First-principles data

tetragonal Ac3CrN5 (I4/mcm, tetragonal) / r²SCAN shifted to the HSE06 gap / long-wavelength index of refraction: 2.85 / high-frequency dielectric constant ε∞: 8.11 / refractive index at 589 nm: 3.20 / long-wavelength birefringence: 0.084 / birefringence at 589 nm: 0.216 / direct absorption edge (α = 1 μm⁻¹): 1.92 eV
Li4FeSiO6 (C2) / r²SCAN+U shifted to the HSE06 gap / long-wavelength index of refraction: 2.05 / high-frequency dielectric constant ε∞: 4.20 / refractive index at 589 nm: 2.14 / long-wavelength birefringence: 0.168 / birefringence at 589 nm: 0.203 / V-number: 16